AgMg2La3 (space group Cmmm) | r²SCAN | interband ε_2 at 0.5 eV: 58 | interband ε_2 at 0.75 eV: 35 | interband ε_2 at 1 eV: 32 | interband ε_2 at 1.25 eV: 33 | interband ε_2 at 1.5 eV: 25 | interband ε_2 at 2 eV: 14
InAuMg4 (space group Pmmm) | r²SCAN | interband ε_2 at 3 eV: 9.7 | interband ε_2 at 5 eV: 2.1
Zr5CuAl2 (space group Pbam) | r²SCAN | interband ε_2 at 0.5 eV: 68 | interband ε_2 at 0.75 eV: 52 | interband ε_2 at 1 eV: 46 | interband ε_2 at 1.25 eV: 32 | interband ε_2 at 1.5 eV: 29 | interband ε_2 at 2 eV: 21
SnZrHf2N (space group Cmcm) | r²SCAN | interband ε_2 at 0.5 eV: 51 | interband ε_2 at 0.75 eV: 35 | interband ε_2 at 1 eV: 30 | interband ε_2 at 1.25 eV: 26 | interband ε_2 at 1.5 eV: 21 | interband ε_2 at 2 eV: 16